Calculated properties

According to harmonic transition-state theory on r2SCAN+rVV10//rev-vdW-DF2, the H-elimination step cyclo[C(CHCH2)CHCHCHCH]* → cyclo[C(CHCH)CHCHCHCH]* + H* on an Rh(111) slab (remark: the same calculation in rev-vdW-DF2 missed its lab check on barriers; the slab's lower magnetic state isn't used) has a log₁₀ of the forward rate constant k_f (s⁻¹) at 200 °C of 9.0, a log₁₀ of the forward rate constant k_f (s⁻¹) at 300 °C of 9.7, a log₁₀ of the forward rate constant k_f (s⁻¹) at 400 °C of 10.2 and a log10 k_b (s⁻¹ per site, unit coverages) at 300 °C of 7.9.
At the harmonic transition-state theory on r2SCAN+rVV10//rev-vdW-DF2 level, the reaction Ni(dmap)* → Ni(CH3N(CH3)CHCH(CH3)O)* + H* on Ni/Si-terminated NiSi(111) (dmap: 1-dimethylamino-2-propoxide) (remark: the same calculation in rev-vdW-DF2 missed its lab check on barriers) shows a log₁₀ of the forward rate constant k_f (s⁻¹) at 200 °C of -2.3, a log₁₀ of the forward rate constant k_f (s⁻¹) at 300 °C of 0.4, a log₁₀ of the forward rate constant k_f (s⁻¹) at 400 °C of 2.3 and a log10 k_b (s⁻¹ per site, unit coverages) at 300 °C of 0.4.
According to harmonic transition-state theory on optB88-vdW//rev-vdW-DF2, the reaction HCOOH* → HCO* + OH* on Mo(110) precovered with 10.7 O per nm² (1.12 nm² cell) (remark: the same calculation in rev-vdW-DF2 missed its lab check on clean surfaces' barriers; the layer rearranges into a lower form than its reference; the layer has a lower arrangement that the search missed; the barrier may be far too high, as the path may not begin at the reactant's lowest pose; counts from the reactant's rearranged layer; the top may be too high, as its layer is in a higher form than the reactant's) has a log₁₀ of the forward rate constant k_f (s⁻¹) at 200 °C of 3.7, a log₁₀ of the forward rate constant k_f (s⁻¹) at 300 °C of 5.2 and a log₁₀ of the forward rate constant k_f (s⁻¹) at 400 °C of 6.3.
At the harmonic transition-state theory on r2SCAN+rVV10//rev-vdW-DF2 level, the elementary step CH2C(C)O* + * → CH2* + CCO* on Ru(10-11) (remark: the same calculation in rev-vdW-DF2 missed its lab check on barriers) shows a log₁₀ of the forward rate constant k_f (s⁻¹) at 200 °C of 6.5, a log₁₀ of the forward rate constant k_f (s⁻¹) at 300 °C of 7.8, a log₁₀ of the forward rate constant k_f (s⁻¹) at 400 °C of 8.8 and a log10 k_b (s⁻¹ per site, unit coverages) at 300 °C of 3.5.
According to harmonic transition-state theory on rev-vdW-DF2, Cl atom transfer from adsorbed SiCl4 to the Si-terminated CoSi2(111) surface, leaving SiCl3* (remark: this method missed its lab check on barriers) has a log₁₀ of the forward rate constant k_f (s⁻¹) at 200 °C of 1.2, a log₁₀ of the forward rate constant k_f (s⁻¹) at 300 °C of 3.2, a log₁₀ of the forward rate constant k_f (s⁻¹) at 400 °C of 4.6, a log10 k_b (s⁻¹ per site, unit coverages) at 300 °C of -4.1 and a common logarithm of the reaction probability per molecule striking the surface from the gas at 300 °C of -9.4.
According to harmonic transition-state theory on rev-vdW-DF2, the formation of Al(CH3CH(CH2)CH3)* and F* from Al(CH3CH(CH2)CH3)F* on the Al-terminated (110) facet of Al3Ti (remark: this method missed its lab check on barriers) has a log₁₀ of the forward rate constant k_f (s⁻¹) at 200 °C of 7.4, a log₁₀ of the forward rate constant k_f (s⁻¹) at 300 °C of 8.4, a log₁₀ of the forward rate constant k_f (s⁻¹) at 400 °C of 9.1 and a log10 k_b (s⁻¹ per site, unit coverages) at 300 °C of 12.0.
According to harmonic transition-state theory on optB88-vdW//rev-vdW-DF2, the reaction SiCHCH2* → CH2CH* + Si* on Cu(111) (remark: the same calculation in rev-vdW-DF2 missed its lab check on barriers; the saddle has no imaginary mode on a rigid slab) has a log₁₀ of the forward rate constant k_f (s⁻¹) at 200 °C of 1.8, a log₁₀ of the forward rate constant k_f (s⁻¹) at 300 °C of 3.5, a log₁₀ of the forward rate constant k_f (s⁻¹) at 400 °C of 4.7 and a log10 k_b (s⁻¹ per site, unit coverages) at 300 °C of 12.3.
According to harmonic transition-state theory on rev-vdW-DF2, the reaction Ir(acac)3* → Ir(CH3C(O)CC(CH3)O)(acac)2* + H* on Ir(111) precovered with 5.0 O per nm² (1.61 nm² cell, acac: acetylacetonate) (remark: this method missed its lab check on clean surfaces' barriers; may be too fast, as any rise to the separated fragments isn't counted) has a log₁₀ of the forward rate constant k_f (s⁻¹) at 200 °C of 7.3, a log₁₀ of the forward rate constant k_f (s⁻¹) at 300 °C of 8.3 and a log₁₀ of the forward rate constant k_f (s⁻¹) at 400 °C of 9.0.
At the harmonic transition-state theory on rev-vdW-DF2 level, HN(CH3)2_ad → CH3NHCH2_ad + H_ad on δ-Ni2Si (100) (Ni-terminated, axes b < a < c) (remark: this method missed its lab check on barriers) shows a log₁₀ of the forward rate constant k_f (s⁻¹) at 200 °C of 2.9, a log₁₀ of the forward rate constant k_f (s⁻¹) at 300 °C of 4.5, a log₁₀ of the forward rate constant k_f (s⁻¹) at 400 °C of 5.7, a log10 k_b (s⁻¹ per site, unit coverages) at 300 °C of 8.6 and a common logarithm of the reaction probability per molecule striking the surface from the gas at 300 °C of -0.2.
According to harmonic transition-state theory on rev-vdW-DF2, the reaction SiFN(CH3)2* → SiN(CH3)2* + F* on Si-terminated MnP-type RhSi(011) (axes b < a < c) (remark: this method missed its lab check on barriers) has a log₁₀ of the forward rate constant k_f (s⁻¹) at 200 °C of 4.7, a log₁₀ of the forward rate constant k_f (s⁻¹) at 300 °C of 6.3, a log₁₀ of the forward rate constant k_f (s⁻¹) at 400 °C of 7.5 and a log10 k_b (s⁻¹ per site, unit coverages) at 300 °C of 9.1.
At the harmonic transition-state theory on rev-vdW-DF2 level, the reaction Ir(cyclo[C(CHCH3)CHCHCHCH])(cod)* → Ir(cod)* + cyclo[C(CHCH3)CHCHCHCH]* on Si-terminated IrSi(011) (axes b < a < c) (cod: 1,5-cyclooctadiene) (remark: this method missed its lab check on barriers; no saddle was found on the path) shows a log₁₀ of the forward rate constant k_f (s⁻¹) at 200 °C of 10.4, a log₁₀ of the forward rate constant k_f (s⁻¹) at 300 °C of 11.0, a log₁₀ of the forward rate constant k_f (s⁻¹) at 400 °C of 11.5 and a log10 k_b (s⁻¹ per site, unit coverages) at 300 °C of 1.5.
According to harmonic transition-state theory on optB88-vdW//rev-vdW-DF2, the reaction CH3CH2OH* → CH3CH2O* + H* on Ni(111) (remark: the same calculation in rev-vdW-DF2 missed its lab check on barriers) has a log₁₀ of the forward rate constant k_f (s⁻¹) at 200 °C of 5.4, a log₁₀ of the forward rate constant k_f (s⁻¹) at 300 °C of 6.7, a log₁₀ of the forward rate constant k_f (s⁻¹) at 400 °C of 7.6, a log10 k_b (s⁻¹ per site, unit coverages) at 300 °C of 1.5 and a common logarithm of the reaction probability per molecule striking the surface from the gas at 300 °C of -3.6.
According to harmonic transition-state theory on RPBE//rev-vdW-DF2, *CCHCHCHCC → *CCCHCHCC + *H on the Al/Ni-terminated NiAl(110) facet has a log₁₀ of the forward rate constant k_f (s⁻¹) at 200 °C of 0.8, a log₁₀ of the forward rate constant k_f (s⁻¹) at 300 °C of 3.0, a log₁₀ of the forward rate constant k_f (s⁻¹) at 400 °C of 4.5 and a log10 k_b (s⁻¹ per site, unit coverages) at 300 °C of 5.4.
According to harmonic transition-state theory on r2SCAN+rVV10//rev-vdW-DF2, the reaction SiH3N(CH3)2* → N(CH3)2* + SiH3* on Si-terminated tetragonal WSi2(112) (remark: the same calculation in rev-vdW-DF2 missed its lab check on barriers) has a log₁₀ of the forward rate constant k_f (s⁻¹) at 200 °C of 5.3, a log₁₀ of the forward rate constant k_f (s⁻¹) at 300 °C of 6.6, a log₁₀ of the forward rate constant k_f (s⁻¹) at 400 °C of 7.4, a log10 k_b (s⁻¹ per site, unit coverages) at 300 °C of -1.3 and a common logarithm of the reaction probability per molecule striking the surface from the gas at 300 °C of -0.2.
According to harmonic transition-state theory on r2SCAN+rVV10//rev-vdW-DF2, decomposition of surface-bound CH3CC to CH2CC* and H* on Ru/Si-terminated CsCl-type RuSi (110) (remark: the same calculation in rev-vdW-DF2 missed its lab check on barriers) has a log₁₀ of the forward rate constant k_f (s⁻¹) at 200 °C of -0.7, a log₁₀ of the forward rate constant k_f (s⁻¹) at 300 °C of 1.6, a log₁₀ of the forward rate constant k_f (s⁻¹) at 400 °C of 3.2 and a log10 k_b (s⁻¹ per site, unit coverages) at 300 °C of 5.5.
According to harmonic transition-state theory on rev-vdW-DF2, Al(C2H5)2F(ads) → Al(C2H5)F(ads) + C2H5(ads) on mixed-terminated (Al/Rh) RhAl(110) (remark: this method missed its lab check on barriers) has a log₁₀ of the forward rate constant k_f (s⁻¹) at 200 °C of 11.9, a log₁₀ of the forward rate constant k_f (s⁻¹) at 300 °C of 12.2, a log₁₀ of the forward rate constant k_f (s⁻¹) at 400 °C of 12.3, a log10 k_b (s⁻¹ per site, unit coverages) at 300 °C of 9.8 and a common logarithm of the reaction probability per molecule striking the surface from the gas at 300 °C of 0.0.
According to harmonic transition-state theory on optB88-vdW//rev-vdW-DF2, the W(CH3)* + O* → W(CH2)* + OH* step on the (110) surface of W (remark: the same calculation in rev-vdW-DF2 missed its lab check on barriers) has a log10 of the forward reaction rate per site in s⁻¹ at unit coverages and 200 °C of -2.6, a log10 of the forward reaction rate per site in s⁻¹ at unit coverages and 300 °C of -0.2, a log10 of the forward reaction rate per site in s⁻¹ at unit coverages and 400 °C of 1.5 and a log10 k_b (s⁻¹ per site, unit coverages) at 300 °C of 10.0.
According to harmonic transition-state theory on rev-vdW-DF2, the reaction CH2C(CH2)N* → CH2CN* + CH2* on Si-terminated NiSi2(111) (remark: this method missed its lab check on barriers) has a log₁₀ of the forward rate constant k_f (s⁻¹) at 200 °C of -5.5, a log₁₀ of the forward rate constant k_f (s⁻¹) at 300 °C of -2.2, a log₁₀ of the forward rate constant k_f (s⁻¹) at 400 °C of 0.2 and a log10 k_b (s⁻¹ per site, unit coverages) at 300 °C of 6.5.
According to harmonic transition-state theory on rev-vdW-DF2, the splitting of Al(CH3)F2* into AlF2* and CH3* on the Al3Ta(110) surface with aluminum as the outermost layer (remark: this method missed its lab check on barriers) has a log₁₀ of the forward rate constant k_f (s⁻¹) at 200 °C of 2.5, a log₁₀ of the forward rate constant k_f (s⁻¹) at 300 °C of 4.3, a log₁₀ of the forward rate constant k_f (s⁻¹) at 400 °C of 5.5, a log10 k_b (s⁻¹ per site, unit coverages) at 300 °C of 10.9 and a common logarithm of the reaction probability per molecule striking the surface from the gas at 300 °C of 0.0.
At the harmonic transition-state theory on rev-vdW-DF2 level, the reaction Mo((CH3)3CN)2(N(CH3)2)2* → Mo(CH3C(CH2)(CH3)N)((CH3)3CN)(N(CH3)2)2* + H* on Si-terminated Mo3Si(110) (remark: this method missed its lab check on barriers) shows a log₁₀ of the forward rate constant k_f (s⁻¹) at 200 °C of -2.0, a log₁₀ of the forward rate constant k_f (s⁻¹) at 300 °C of 0.7, a log₁₀ of the forward rate constant k_f (s⁻¹) at 400 °C of 2.6, a log10 k_b (s⁻¹ per site, unit coverages) at 300 °C of -0.6 and a common logarithm of the reaction probability per molecule striking the surface from the gas at 300 °C of 0.0.
According to harmonic transition-state theory on r2SCAN+rVV10//rev-vdW-DF2, the reaction Al(CH3CH(CH2)CH3)3* → Al(CH3CH(CH2)CH3)2* + CH3CH(CH2)CH3* on Al/Sc-terminated Al3Sc(111) (remark: the same calculation in rev-vdW-DF2 missed its lab check on barriers) has a log₁₀ of the forward rate constant k_f (s⁻¹) at 200 °C of 9.1, a log₁₀ of the forward rate constant k_f (s⁻¹) at 300 °C of 9.5, a log₁₀ of the forward rate constant k_f (s⁻¹) at 400 °C of 9.8, a log10 k_b (s⁻¹ per site, unit coverages) at 300 °C of 5.1 and a common logarithm of the reaction probability per molecule striking the surface from the gas at 300 °C of 0.0.
At the harmonic transition-state theory on optB88-vdW//rev-vdW-DF2 level, the elementary step PtCl2* → PtCl* + Cl* on the Si-terminated (011) surface of PtSi (axes b < a < c) (remark: the same calculation in rev-vdW-DF2 missed its lab check on barriers; the surface itself rearranges) shows a log₁₀ of the forward rate constant k_f (s⁻¹) at 200 °C of 8.2, a log₁₀ of the forward rate constant k_f (s⁻¹) at 300 °C of 8.9, a log₁₀ of the forward rate constant k_f (s⁻¹) at 400 °C of 9.4 and a log10 k_b (s⁻¹ per site, unit coverages) at 300 °C of 3.5.
At the harmonic transition-state theory on RPBE//rev-vdW-DF2 level, the reaction Mo(NH)I2* → Mo(HI)NI* on Mo/N-terminated β-Mo2N(001) (remark: the program warned about an electronic state; only an estimate, as no saddle converged; a reactant or product has no intact minimum) shows a log₁₀ of the forward rate constant k_f (s⁻¹) at 200 °C of -12.3, a log₁₀ of the forward rate constant k_f (s⁻¹) at 300 °C of -7.8 and a log₁₀ of the forward rate constant k_f (s⁻¹) at 400 °C of -4.6.
At the harmonic transition-state theory on RPBE//rev-vdW-DF2 level, (CH3)3CN ligand loss from Ta((CH3)3CN)(NH2)* to give Ta(NH2)* and (CH3)3CN* on the N-terminated ε-TaN(10-11) surface shows a log₁₀ of the forward rate constant k_f (s⁻¹) at 200 °C of 0.8, a log₁₀ of the forward rate constant k_f (s⁻¹) at 300 °C of 3.0, a log₁₀ of the forward rate constant k_f (s⁻¹) at 400 °C of 4.5 and a log10 k_b (s⁻¹ per site, unit coverages) at 300 °C of 7.6.